First-principles data

With the study of adsorption in HSE06+D4 (starting from r2SCAN's structures), we obtain for the Zr<sub>4</sub>CuS<sub>8</sub> (0001) surface (P3m1, No. 156) a HSE06+D4 adsorption energy of hydrogen of 0.82 eV, a HSE06+D4 adsorption energy of nitrogen of 0.34 eV and a hydrogen adsorption energy minus nitrogen adsorption energy using HSE06 with the D4 dispersion correction of 0.478 eV.
With the study of adsorption in HSE06+D4 (starting from r2SCAN's structures), we obtain for the Sn<sub>3</sub>Pd<sub>5</sub>Ba<sub>2</sub> (010) surface (Ibam, No. 72) a HSE06+D4 adsorption energy of hydrogen of -0.51 eV, an energy of adsorption of CO from the D4-corrected HSE06 hybrid functional of -1.40 eV and a difference in adsorption energies (H minus CO) at the HSE06-D4 level of 0.89 eV.
With the study of adsorption in HSE06+D4 (starting from r2SCAN's structures), we obtain for the Nb<sub>2</sub>TiC<sub>3</sub> (131) surface (C2/m, No. 12) a HSE06+D4 adsorption energy of hydrogen of -0.03 eV.
Calculations on the ZrScN<sub>2</sub> (110) surface (P4/mmm, No. 123) with the study of adsorption in HSE06+D4 (starting from r2SCAN's structures) yield a HSE06+D4 adsorption energy of hydrogen of -0.02 eV, a HSE06+D4 adsorption energy of chlorine of -2.22 eV and a hydrogen adsorption energy minus chlorine adsorption energy using HSE06 with the D4 dispersion correction of 2.20 eV.
With the study of adsorption in HSE06+D4 (starting from r2SCAN's structures), we obtain for the Ni<sub>2</sub>Zr<sub>2</sub>Si<sub>3</sub> (010) surface (Cmcm, No. 63) a HSE06+D4 adsorption energy of hydrogen of -0.11 eV, an energy of adsorption of CO from the D4-corrected HSE06 hybrid functional of -1.48 eV and a difference in adsorption energies (H minus CO) at the HSE06-D4 level of 1.37 eV.
With the study of adsorption in HSE06+D4 (starting from r2SCAN's structures), we obtain for the (101) surface of TbIrGa3 (Pnma) a HSE06+D4 adsorption energy of hydrogen of -0.56 eV, a HSE06+D4 adsorption energy of sulfur of -2.679 eV and a hydrogen adsorption energy minus sulfur adsorption energy using HSE06 with the D4 dispersion correction of 2.11 eV.
Calculations on the alpha-Sn<sub>2</sub>Pd (102) surface with the study of adsorption in HSE06+D4 (starting from r2SCAN's structures) yield a HSE06+D4 adsorption energy of hydrogen of 0.15 eV, an energy of adsorption of CO from the D4-corrected HSE06 hybrid functional of -0.92 eV and a difference in adsorption energies (H minus CO) at the HSE06-D4 level of 1.08 eV.
Calculations on the (010) surface of TlSbSeS (P-1) with the study of adsorption in HSE06+D4 (starting from r2SCAN+rVV10's structures) (remark: at this coverage) yield a HSE06+D4 adsorption energy of hydrogen of 1.08 eV.